Computed values

Compound  System  Functional  Remark  Scissile F–P bond length in the transition structure [angstrom]
bare GaN(10-10) slab  etch step PF3(g) → F (on 1 Ga) + PF2 (on 1 Ga and 1 N) (PF3 breaking its P-F bond), 0.99 nm² cell  r2SCAN+rVV10  the saddle covers only a later part of the step  1.75
clean TiO₂ anatase (101)  etch step PF3(g) → F (on 1 Ti) + PF2 (on 1 O and 1 Ti) (PF3 breaking its P-F bond), 1.16 nm² cell  r2SCAN+rVV10  -  1.92